DFT results

We ran r²SCAN on the La2AgP2O (010) surface in No. 12 (La2AgP2O termination above La2AgP2O) and found that its displacement of surface oxygen atoms away from the middle of the slab is -0.10 Å and its displacement of surface silver atoms away from the middle of the slab is 0.74 Å.
We ran r²SCAN+rVV10 on the C18H20N4NiO6 (001) surface in No. 2 (H termination above H, C, H, N, 2 C, CH, 2 C and N) and found that its displacement of surface hydrogen atoms away from the middle of the slab is -0.03 Å.
We ran r²SCAN+U on the MnHP2O7 (100) surface in No. 14 (Mn termination above a half layer of O, a half layer of O and PO) and found that its displacement of surface manganese atoms away from the middle of the slab is -1.05 Å.
When the Zr3Cu4Ge2 (10-10) surface in No. 189 (Zr termination above Ge) is calculated with r²SCAN, the displacement of surface zirconium atoms away from the middle of the slab is -0.18 Å.